Simulation summary

PET-OMat-S (machine-learned potential) predicts that tetragonal TaZnN2 (P4/mmm) has an elastic stiffness coefficient c44 of 111.1 GPa, a Poisson's ratio (Hill) of 0.291, a polycrystalline longitudinal sound velocity of 6.439 km s⁻¹, a transverse acoustic velocity vT in polycrystalline form of 3.494 km s⁻¹ and a Debye temperature ΘD from the average sound velocity of 529.9 K.
MACE-MPA-0 (machine-learned potential) predicts that rhombohedral YSbO3 (R3m) has an elastic stiffness coefficient c44 of 18.32 GPa, a Poisson's ratio (Hill) of 0.332, a polycrystalline longitudinal sound velocity of 4.791 km s⁻¹, a transverse acoustic velocity vT in polycrystalline form of 2.401 km s⁻¹ and a Debye temperature ΘD from the average sound velocity of 303.8 K.
PET-OMAD-S (machine-learned potential) gives rhombohedral ZrSnBr6 (R-3) an elastic stiffness coefficient c44 of 14.14 GPa, a Poisson's ratio (Hill) of 0.236, a polycrystalline longitudinal sound velocity of 2.542 km s⁻¹, a transverse acoustic velocity vT in polycrystalline form of 1.494 km s⁻¹ and a Debye temperature ΘD from the average sound velocity of 156.2 K.
MACE-MPA-0 (machine-learned potential) gives tetragonal La2EuO4I (P4/mmm) an elastic stiffness coefficient c44 of 13.45 GPa, a Poisson's ratio (Hill) of 0.314, a polycrystalline longitudinal sound velocity of 3.858 km s⁻¹, a transverse acoustic velocity vT in polycrystalline form of 2.010 km s⁻¹ and a Debye temperature ΘD from the average sound velocity of 245.6 K.